Calculated properties

RPBE on r2SCAN+rVV10 geometries run on Ta adatom on a free-standing 1T-SnS2 monolayer with a nearest-neighbour S divacancy across the layer, one vacancy in the top and one in the bottom face (remark: the same calculation in r2SCAN+rVV10 missed its lab check) finished: energy relative to an adatom on the pristine sheet (at the transition state for passing through) = 0.29 eV
RPBE on r2SCAN+rVV10 geometries run on one Sr atom on suspended single-layer 1H-MoS2 with a vacancy cluster of one Mo plus three nearest-neighbour S atoms, cut from the top face (remark: the same calculation in r2SCAN+rVV10 missed its lab check) finished: energy relative to an adatom on the pristine sheet (at the transition state for passing through) = -0.49 eV